Calculated properties

crystal, case, theory, remark, quadrupole coupling C_Q of ⁷¹Ga [MHz]
InGaZnO4 quenched into the amorphous state at 270 K ps⁻¹, "Ga atom (bonded to 5 O; 3.59 Å from the defect) at interstitial H (charge -1; as H on metal; nearest metals Zn at 1.6 Å, In at 1.9 Å, Zn at 2.9 Å, In at 3.1 Å and Ga at 3.2 Å)", LAK on r²SCAN geometries, such values missed their lab check; a learned potential made the glass; usually not the lowest form at this charge, -31.5